AlN, (Ga$_\text{Al}$ + Zn$_\text{Al}$) complex, charge +1, spin 1, about Cs symmetry, nucleus: N with 3 Al at 1.91 Å and 1 Zn at 2.15 Å, with the most spin by r2SCAN on HSE06 geometries (remark: in a test radical the isotropic part was over 25% off the all-electron value) -> ¹⁴N Fermi contact hyperfine constant 13.7 MHz, axial part b of the ¹⁴N hyperfine interaction (A∥ = a$_{iso}$ + 2b) 10.9 MHz